Computed values

Zr2NbNiSi4 (Pm) by PET-OMat-S (machine-learned potential) => formation energy per atom -0.58 eV atom⁻¹
Al3SbAs2 (P3m1) by PBE0 => computed E_gap 2.04 eV
InAlSbAs (Pmm2) by GGA-PBE => unit-cell edge length a 4.351 Å, unit-cell parameter b 4.400 Å, c lattice constant 6.195 Å, density 4.738 g/cm³, ⟨dNN⟩ 2.617 Å, mean bond length at the Sb site for 4-fold coordination 2.747 Å
ideal beta-cristobalite GeO2 (Fd-3m) by r²SCAN => computed E_gap 3.65 eV [expt.: GeO2 (rutile, P42/mnm): band gap = 4.6 eV]
NiV2 (Fm-3m) by MACE-MPA-0 (machine-learned potential) => cell volume per atom 14.6 Å³/atom
TaS2 (tantalum disulfide), sheet, two layers, turned 180°, S over Ta by PBE+D3(BJ) => unit-cell edge length a 3.306 Å, ⟨dNN⟩ 2.469 Å, thickness t measured between outermost atomic centres 9.168 Å, center-to-center interlayer distance 6.029 Å
NbMoS4 (Cm) by r²SCAN+D3(BJ) => N(E) within ~0.4 eV of EF 0.485 states/eV per atom
AlSb (aluminum antimonide) (F-43m) by GGA-PBE => formation energy per atom -0.17 eV atom⁻¹ [expt.: formation enthalpy = -12.034 kcal/mol (298 K)]